Simulation summary

LDA run on ZnAg2GeS4 (Pc, #7) (remark: doubtful: it includes the strain energy of another functional's geometry) finished: E_f = -0.44 eV/atom; vs measured: ZnAg2GeS4 (phase not stated): formation enthalpy -449.2 kJ/mol (298.15 K, from equilibrium with GeS, GeS2 and ZnS, extrapolated from about 500 K, EMF of galvanic cells)
HSE06 run on Zn2AuMg (I-4m2, #119) (remark: doubtful: it includes the strain energy of another functional's geometry) finished: E_f = -0.25 eV/atom
optB88-vdW run on AgN2Te (P-1, #2) finished: E_f = 0.01 eV/atom
PET-OMat-S (machine-learned potential) run on GaAg3Ba (I4mm, #107) finished: E_f = -0.25 eV/atom
PET-OMAD-S (machine-learned potential) run on ZnMgY2Cs2Se6 (Amm2, #38) finished: E_f = -1.51 eV/atom
BEEF-vdW run on HgPb3Se2Te2 (R-3m, #166) (remark: doubtful: it includes the strain energy of another functional's geometry) finished: E_f = -0.31 eV/atom
LDA run on SnNa2K2O4 (C2/m, #12) finished: E_f = -1.78 eV/atom
r2SCAN run on Al4PNSb2 (Amm2, #38) finished: E_f = -0.31 eV/atom
optB88-vdW run on TiBaN2 (P4/nmm, #129) finished: E_f = -1.81 eV/atom
PBEsol run on Ca2KCsP2 (P4mm, #99) finished: E_f = -0.81 eV/atom
PET-OMat-S (machine-learned potential) run on Co6NbTa (Fm-3m, #225) finished: E_f = -0.20 eV/atom
PBEsol run on ScZr2N3 (P-3m1) finished: E_f = -2.01 eV/atom
LDA run on MgSc2O (R3m) (remark: doubtful: it includes the strain energy of another functional's geometry) finished: E_f = -1.69 eV/atom
PBEsol run on Al2S2Se (Imm2, #44) finished: E_f = -0.96 eV/atom
r2SCAN run on HgNa2SiSeTe3 (Cm, #8) finished: E_f = -0.57 eV/atom
SG4 run on Al3CuLa2 (P3m1, #156) finished: E_f = -0.35 eV/atom